DFT results

ωB97M-V/C-PCM//B3LYP-D4 gives Si–Si bond rupture in aqueous medium with HF as the etching species (silicon represented by the cluster Si(SiH3)(OH)2–SiH3) (6 further explicit waters, etchant at 1 mol/L, associative path) (remark: this method missed its lab check; in ωB97M-V/SMD it lies below a neighboring minimum, so is no barrier from that side) a Gibbs free energy of TS3 (H transfer) relative to the separated reactants at 25 °C of 56.8 kJ mol⁻¹.

DFT-r2SCAN gives an O atom (bonded to 1 Ga and 2 Zn; 3.00 Å from the defect) at an O vacancy holding two H (charge 0; as two H on metals; the missing O was bonded to 2 Ga and 1 Zn; nearest metals Ga at 1.8 Å, Zn at 2.0 Å, Zn at 3.0 Å, Zn at 3.1 Å and Ga at 3.2 Å) in amorphous gallium zinc oxide with an atomic Ga:Zn ratio of 1:1 (remark: not checked against measurements; a learned potential made the glass; includes a lasting rearrangement of the glass; with the core hole its sign may differ) a ΔEB(O 1s, initial state) with respect to the pristine-film O average of -0.79 eV and an initial-state chemical shift of the O 1s XPS binding energy from the same atom's defect-free value of -0.04 eV.

DFT-r2SCAN predicts that B substituting for Si at the metastable form of the coincidence interface of Si-terminated NiSi2(111) with O-terminated α-quartz SiO2(0001) (substituting for Si 0.7 Å from the interface plane, one solute atom per 0.88 nm², matched at 7:4 surface cells, rotated by 19.1°, SiO2 strained by 2.4% and 2.4%) (remark: not checked against measurements; an idealized interface, with no sites tried inside the SiO2; the partner has distorted; the clean interface may be only metastable) has a segregation energy relative to a substitutional site in bulk NiSi2 (negative = favorable segregation) of -1.05 eV.

harmonic transition-state theory on r2SCAN+rVV10//rev-vdW-DF2 predicts that the reaction cyclo[CCCCCHCH]* → CCCHCHCC* on Si/Ti-terminated Ti5Si3(0001) (remark: the same calculation in rev-vdW-DF2 missed its lab check on barriers; run without spin, with rev-vdW-DF2's change with spin added; the program warned about an electronic state) has a log₁₀ of the forward rate constant kf (s⁻¹) at 200 °C of 2.0, a log₁₀ of the forward rate constant kf (s⁻¹) at 300 °C of 4.1, a log₁₀ of the forward rate constant kf (s⁻¹) at 400 °C of 5.6 and a 300 °C reverse rate constant, log10(k/s⁻¹) of -1.8.

DFT-r2SCAN gives an In atom (bonded to 6 O; 3.87 Å from the defect) at an O vacancy holding one H (charge -1; as H on metal; the missing O was bonded to 3 In; nearest metals In at 1.7 Å, In at 1.9 Å, In at 2.2 Å, In at 3.3 Å and In at 3.7 Å) in amorphous indium zinc oxide with an atomic In:Zn ratio of 2:1 (remark: not checked against measurements; a learned potential made the glass; it may ionize in a larger cell; metals trap two of the electrons, and in HSE06 such forms are almost never as stable as charge +1; without the cell's charged background, about 0.2 eV higher per unit of positive charge; with the core hole its sign may differ) a ΔEB(In 1s, initial state) with respect to the pristine-film In average of -0.03 eV and an initial-state chemical shift of the In 1s XPS binding energy from the same atom's defect-free value of 0.28 eV.

DFT-r2SCAN gives a Zn atom (bonded to 4 O and 1 H; to 5 O without the defect; 1.80 Å from the defect) at interstitial H (charge -1; as H on metal; nearest metals Zn at 1.7 Å, Zn at 1.8 Å, Zn at 2.9 Å, Zn at 3.0 Å and Ga at 3.1 Å) in amorphous gallium zinc oxide with an atomic Ga:Zn ratio of 1:5 (remark: such values missed their lab check; a learned potential made the glass; usually not the lowest form at this charge) a ⁶⁷Zn quadrupole coupling constant (C_Q) of -22.4 MHz and an electric field gradient asymmetry parameter of 0.33.

DFT-HSE06 predicts that hydrogen interstitial (H_i) in a-In-Hf-Zn-O with In:Hf:Zn = 3:1:2 (mean over sites) (remark: a learned potential made the glass; not checked against measurements; the RPA puts such levels lower in energy) has a (+1/-1) transition level below the conduction band minimum (only hydride configurations counted for charge -1) of -0.60 eV.

PBEsol ΔSCF on r2SCAN geometries gives gold incorporated on the titanium sublattice in tetragonal strontium titanate (charge -1, atom: Sr with 12 O at 2.59 to 3.16 Å, 3.4 Å from the defect) (remark: such values missed their lab check, which had only other elements) a ΔEB(Sr 3d) relative to the perfect crystal of 0.09 eV.

r2SCAN+rVV10 predicts that the ligand transfer F* + Al(C2H5)3 → C2H5* + AlF(C2H5)2, which hands C2H5 to a top La atom (originally bonded to 9 F) on LaF3(0001) (1.33 nm² cell) has a C-La separation at the saddle point (bond formed in the reaction) of 2.62 Å, an Al-F separation at the saddle point (bond formed in the reaction) of 1.80 Å, an Al-C separation at the saddle point (bond broken in the reaction) of 2.60 Å and a lower bound on the magnitude of the transition-state imaginary frequency of 177 cm^-1.

DFT-PBEsol gives the band of the symmetric Ir-C stretch of CH bonded to two C and Ir (one mode per cell) at the reacting site after the step O-H* + Ir(MeCp)(chd) → O-Ir(chd)* + MeCpH (chd = 1,3-cyclohexadiene) on α-cristobalite SiO2(101) surface with 4.9 single silanol groups per nm² (1.6 nm² cell) (remark: not checked against measurements; the product may have lower forms) an IR intensity per cell with the field normal to the surface of 2.0 km/mol.

DFT-r2SCAN gives an unbroken Ga-O bond near the interface between amorphous SiO2 and β-Ga2O3(-201) (0.0 Å into the β-Ga2O3 from interface 1, total charge 0, reaction: Ga-O + H2O → Ga-OH + H-O) (remark: one path at one site in one model; the bonds that change differ from those named; not checked against measurements) an EIS relative to neutral site + H2O(g) of -0.36 eV, a transition-state energy relative to the isolated neutral site and gas-phase H2O of 0.02 eV and an energy of the final state with respect to the neutral site plus free H2O of -0.78 eV.

rev-vdW-DF2//r2SCAN+rVV10 predicts that the removal of one surface atom as SiF(g) on Br-terminated Si(100)-(2×1), one Br per dimer atom, after substituting F for 1.7 Br per nm² (1.18 nm² cell) (remark: not checked against measurements; an upper bound) has a removal energy at the easiest site found, with any ligands taken from the surface of 5.64 eV.

DFT-r2SCAN predicts that a Zn atom (bonded to 4 O; 2.73 Å from the defect) at an O vacancy (charge +2; the missing O was bonded to 2 Ga and 1 Zn; nearest metals Ga at 1.4 Å, Zn at 2.2 Å, Ga at 2.5 Å, Zn at 2.7 Å and Zn at 2.8 Å) in amorphous In-Ga-Zn oxide (In:Ga:Zn = 2:1:3) (remark: such values missed their lab check; a learned potential made the glass; includes a lasting rearrangement of the glass) has a ⁶⁷Zn quadrupole coupling constant (C_Q) of -15.4 MHz and an electric field gradient asymmetry parameter of 0.70.

ωB97M-V/C-PCM//B3LYP-D4 predicts that Si–O bond cleavage in the silicon oxynitride cluster model Si(NH2)3-OSiH3 by H2F3⁻ in aqueous solution (3 further explicit waters, etchant at 1 mol/L, an alternative to the lowest path found, associative path) (remark: this method missed its lab check) has a largest free energy barrier at 25 °C measured from the reactants or any preceding minimum of 81.5 kJ mol⁻¹.

HSE06+D3(BJ) gives H_i near the a-SiO2/1L-MoS2 interface (0.4 Å into the monolayer MoS2 from interface 1, bonded to 1 O at charge +1, bonded to 1 S at charge -1) (remark: one site in one model; its depth differs with its charge) a total spin moment in charge state +1 of 0.00 μB, a length of the shortest bond formed by the H atom, with O, charge state +1 of 0.987 Å and an IAO charge of the H atom, charge state +1 of 0.41 e.

r2SCAN ΔSCF on HSE06 geometries predicts that an added P atom (bonded to 3 C at 1.89 to 1.92 Å; 0.5 Å into the 4H-SiC from the interface at the Si face (0001) of 4H-SiC) at a Si dangling bond (backed by three C) with P in place of the Si (charge 0; 0.5 Å into the 4H-SiC from the interface at the Si face (0001) of 4H-SiC) in a stack of 4H-SiC with SiO2 films on its polar faces (model 3) (remark: atoms' shifts narrowly missed their lab check; one small model of the interface) has a P 2p3/2 XPS peak position in binding energy (4H-SiC VBM at zero, calibrated to one measured peak) of 128.94 eV.

HISS predicts that chlorine incorporated on the oxygen sublattice in monoclinic zirconia (P21/c, #14) (on the O site with 3 Zr neighbours at a mean 2.09 Å, net spin 0 μB at charge +3 and 1 μB at charge +2, in a metastable form at charge +2) (remark: it has rearranged away from the named sites; the same atoms are lower as another defect; one charge is never the lowest (negative U); such values missed their lab check) has a vertical PL energy, conduction band electron captured by the defect at q = +3 of 1.10 eV.

PBEsol ΔSCF on r2SCAN+rVV10 geometries gives a C atom (bonded to F and 2 C, and to Hf of the surface) of intact adsorbed hexafluorobutadiene on clean m-HfO2(001) (coverage 0.95 per nm²) (remark: its lab check passed, but had no case like this; the surface is metastable, as it has a lower form; at best metastable, as a reacted form is lower; a bond of the surface opens) a BE(C 1s) relative to E_vac of the surface prior to adsorption (single-line experimental calibration) of 291.93 eV.

PBE0-D3(BJ) on r2SCAN+rVV10 geometries predicts that the reaction Hf-O + HCl → Hf-Cl + H-O of one molecule with one Hf-O bond in amorphous Hf2Si2O5N2 network (at one 1.96 Å bond picked for a low product, with the attacked Hf bonded to 6 O, and the leaving O to 2 Hf at an angle of 147° to the bond) (remark: a learned potential made the glass; the molecule splits at another bond first; the attacked bond doesn't fully break) has a calculated supercell band gap at Γ in the product state of 4.96 eV.

r2SCAN+rVV10 gives the etch step (*Ge)2GeF2 + HF(g) + HF(g) → (*Ge)GeF3 + *GeH + HF(g) (HF breaking the Ge-Ge back bond, with a second HF as the proton's relay; once the site has reacted with 1 HF) on (100) germanium with a 2×1 dimer reconstruction and every dimer atom singly H-terminated (1.28 nm² cell) a Ge-F distance at the transition state (a bond that the reaction forms) of 2.93 Å, a F-H distance at the transition state (a bond that the reaction forms) of 1.47 Å, a Ge-H distance at the transition state (a bond that the reaction forms) of 1.82 Å, a F-H distance at the TS (shorter of the two bonds cleaved) of 0.97 Å, a transition-state F-H bond length, longer of the two bonds broken of 1.57 Å and a TS bond distance of the Ge–Ge bond cleaved in the reaction of 2.94 Å.

ωB97M-V//r2SCAN+rVV10 predicts that the reaction Ga* + Cl* + Htfac(g) → Ga(tfac)* + HCl(g) (tfac = trifluoroacetylacetonate) at a top Ga atom (originally bonded to 3 N and 2 Cl) on GaN (0001) slab carrying 0.75 Cl per top Ga (1.05 nm² cell) (remark: not checked against measurements; the polar slab has an unscreened field) has a ΔE of ligand uptake of -0.18 eV.

ωB97M-V/C-PCM//B3LYP-D4 predicts that the aqueous oxidation of the Si-Si bond of SiH(OSiH3)(SiH3)-SiH3 (a cluster model of silicon's native oxide) by H2O2 with NH3 (3 further explicit waters, etchant at 1 mol/L, its parts already together, multistep oxidation) (remark: this method missed its lab check) has a complexation free energy at 25 °C (reactant complex minus separated reactants) of 42.7 kJ mol⁻¹, a Gibbs free energy of the intermediate (adduct) relative to the separated reactants at 25 °C of 32.1 kJ mol⁻¹, a ΔG(25 °C) for separated reactants → TS2 (Si–Si and O–O cleavage with Si–O formation and H transfer) of 55.9 kJ mol⁻¹ and a G(product complex) − G(separated reactants) at 25 °C of -499.3 kJ mol⁻¹.

DFT-r2SCAN gives In at the [001] Σ13 (510) symmetric tilt grain boundary in fcc Cu (one solute atom per 0.98 nm²) (remark: this method missed its lab check) a lowest segregation energy, referenced to a substitutional site in bulk Cu (negative values favour segregation) of -1.20 eV.

r2SCAN on r2SCAN+rVV10 geometries predicts that F-doped 2H-WS2 (P63/mmc) with 2.08% of S sites substituted (7.7×10²⁰ cm⁻³) (bulk layered crystal, periodic array of neutral dopants, at the undoped r2SCAN+rVV10 lattice, site symmetry m, no spin-orbit coupling) (remark: not checked against measurements; another form is close in energy, and other methods may prefer it; other states lie between the host-like edges) has a calculated Eg between filled and empty bands (doped supercell, sampled k-points) of 0.678 eV.